Calculated properties

formula & symmetry & case & method & remark & result \\
\hline
Al₂Ge₂Os₃Si & #118 & - & HSE06 & - & total magnetic moment per atom 0.00 μ_B/atom \\
Zr2BSe & R-3m & spin-orbit: if heavy & anisotropic Eliashberg theory in r2SCAN & - & anisotropic Eliashberg Tc with the r2SCAN functional (incl. SOC correction, if any) 0.2 K \\
thallium titanium tungsten selenide (Tl₂TiW₂Se₆) & #189 & - & r2SCAN+rVV10 & - & shear elastic modulus 34 GPa; modulus of elasticity 86 GPa \\
Ge₃LaO₉Sr₂ & #164 & - & r2SCAN+rVV10 & - & bulk elastic modulus 189 GPa \\
ZnAl4ON4 & R3m & temperature: 300, grain: 20 & r2SCAN & - & lattice thermal conductivity along the most conductive direction at 300 K (BTE, r2SCAN) 74.68 W/m-K; lattice contribution to the thermal conductivity at 300 K (directional average, single isotope per element, r2SCAN + BTE) 59.70 W/m-K; four-phonon contribution to the total scattering rate of heat-carrying phonons at 300 K (BTE, r2SCAN) 4.0 %; phonon mean free path at 50% cumulative lattice thermal conductivity at 300 K (BTE, r2SCAN) 59.8 nm; lattice thermal conductivity along the a axis at 300 K from the Boltzmann transport equation with r2SCAN 74.68 W/m-K; component of the lattice thermal conductivity tensor along b at 300 K (DFT-r2SCAN, BTE) 74.68 W/m-K \\
molybdenum ruthenium germanide (MoRuGe) & #216 & - & r2SCAN+rVV10 & - & crystallographic density Dx 9.01 g cm⁻³; ΔE vs. competing phases 78 meV/atom; cohesion energy 5.72 eV atom⁻¹; total density of states (TDOS) at EF 0.07 per eV per atom \\
BaF₂O₃W & #4 & - & r2SCAN & - & static dielectric constant ε0 19.1 \\
gallium vanadate & #216 & - & r2SCAN & - & atomic volume 22.2 Å³/atom \\
calcium beryllium oxide (Ca₃BeO) & #221 & (110)-oriented surface & r2SCAN & - & work function 2.59 eV \\
Nb2BAs & P63/mmc & - & r2SCAN & - & atomic volume 14.9 Å³/atom \\
magnesium nickel oxide (MgNi₃O₄) & #221 & temperature: 300, grain: 20 & r2SCAN+U & - & four-phonon scattering fraction for heat-carrying modes at 300 K from the Boltzmann transport equation with r2SCAN+U 6.2 %; thermal-conductivity-weighted median phonon mean free path Λ50 at 300 K (Boltzmann transport, r2SCAN with Hubbard U) 453.7 nm \\
anti-CdI2-type dititanium oxide & #164 & - & optB86b-vdW & - & atomic volume 12.1 Å³/atom \\
N₂O₅Zr₄ & #15 & - & r2SCAN & - & total magnetic moment per atom 0.00 μ_B/atom \\
zinc manganese tungsten nitride (ZnMn₂WN₄) & #82 & - & HSE06 & - & ΔEf -0.46 eV atom⁻¹ \\
Au2Zn3 & Cmcm & - & r2SCAN+rVV10 & - & atomic volume 15.1 Å³/atom \\
InPb2Bi & P-6m2 & - & r2SCAN+rVV10 & - & atomic volume 29.4 Å³/atom \\
Al₄Ge₁₂Na₄Si₇ & #217 & - & r2SCAN & - & total magnetic moment per atom 0.00 μ_B/atom \\
Cd4Te3Se & P-43m & - & HSE06 & - & calculated band gap Eg 1.44 eV \\
BaBiKO₇U & #74 & temperature: 900, carriers: electrons, doping: 19 & r2SCAN & - & longitudinal elastic constant cl (input to AMSET) 163 GPa \\
Cs2NiO4 & Pnma & temperature: 600, bands: hse06, carriers: holes, doping: 19 & AMSET without the carriers' screening of phonons (r2SCAN's bands fitted to HSE06's, with spin-orbit coupling) & - & μp at 600 K from AMSET 0.0 cm² V⁻¹ s⁻¹; μh (AMSET, 600 K, second-best axis) 0.0 cm² V⁻¹ s⁻¹; relative contribution of polar optical phonons to hole scattering in the pure crystal at 600 K 99 %; inverse hole lifetime due to polar phonons in the impurity-free crystal at 600 K 1987.6 per ps; μp from AMSET at 600 K and 10¹⁹ holes/cm³ 0.0 cm² V⁻¹ s⁻¹; σ (p = 10¹⁹ cm⁻³, 600 K, AMSET) 0.00 S/cm \\
cesium manganese oxide (Cs₃MnO₃) & #2 & temperature: 300 & Boltzmann equation in PET-OMat, on a structure that the potential relaxed and DFT didn't & - & coherence (tunnelling) conductivity normalised to total κL at 300 K (BTE, MLIP force constants) 35.00 %; Γ_4ph/Γ_total of heat-carrying modes (300 K, BTE, ML potential) 16.0 %; Λ at κ_cum/κL = 0.5 (MLP-based phonon BTE, 300 K) 3.5 nm; lattice contribution to the a-axis thermal conductivity at 300 K (MLFF + BTE) 0.63 W/m-K; MLIP-based phonon thermal conductivity in the b direction at 300 K from Boltzmann transport theory 0.51 W/m-K; MLIP-based BTE lattice thermal conductivity along c at 300 K 0.53 W/m-K \\
LiHoS2 & Fd-3m & - & PBEsol, with the gap widened to HSE06's & 4f levels left out & high-frequency dielectric constant with the band gap corrected to the HSE06 value 5.3; ε_static (Eg widened to the HSE06 value) 19.5 \\
sodium barium niobium oxide (NaBaNb₂O₆) & #225 & (100)-oriented surface & r2SCAN & - & surface energy per unit area 1.08 J m⁻² \\
intermetallic Cu₂Au & #65 & (111)-oriented surface & r2SCAN & - & surface energy per unit area 1.41 J m⁻² \\